Calculated properties

| Crystal | Symmetry | Case | Theory | Remark | Surface energy σ [J/m²] |
|---|---|---|---|---|---|
| silver copper sulfide (Ag3CuS2) | I41/a | (101) surface | r2SCAN meta-GGA | perhaps lowered by a distortion | 0.4 |
| VCrGeC | P-3m1 | (01-11) surface, nonmagnetic calculation | DFT (PBEsol) | - | 2.1 |
| CuMgInTe3 | C2221 | (201) surface | r²SCAN+rVV10 | - | 0.5 |
| magnesium beryllium telluride (MgBeTe2) | I-42d | (110) surface | r2SCAN meta-GGA | - | 0.4 |
| beta-brass (CuZn) | Pm-3m | (211) surface | r2SCAN meta-GGA | - | 1.4 |
| magnesium zinc sulfide (MgZn2S3) | Cc | (13-3) surface | r2SCAN meta-GGA | - | 0.6 |
| strontium gallium oxide (Sr3Ga2O6) | R3c | (01-12) surface | r2SCAN meta-GGA | - | 1.0 |
| Zr4Re2N | Fd-3m | (331) surface | r2SCAN meta-GGA | - | 2.3 |
| imiterite Ag2HgS2 | - | (021) surface | r²SCAN+rVV10 | - | 0.5 |
| La4N3 | C2/m | (101) surface | r²SCAN+rVV10 | - | 0.8 |
| Sb3AsTe6 | P21/m | (10-3) surface | r²SCAN+rVV10 | - | 0.2 |
| intermetallic ZrWMo | Imma | (211) surface | r2SCAN meta-GGA | - | 2.9 |
| palladium thallium selenide (Pd5TlSe) | P4/mmm | (112) surface | r2SCAN meta-GGA | - | 0.9 |
| Ti2Ta4Nb5 | P-1 | (012) surface | r2SCAN meta-GGA | - | 2.4 |
| CdTi4N3 | P63/mmc | (10-12) surface | r2SCAN meta-GGA | - | 1.8 |
| ordered Hg0.25Zn0.75Se | Pmn21 | (210) surface | r²SCAN+rVV10 | - | 0.4 |